Simulation summary

PBEsol run on C49 titanium disilicide, neutral V_Ti center, 30-atom host supercell finished: near-Fermi-level density of states (DOS, window half-width ≈ 0.4 eV) = 0.283 states/eV per atom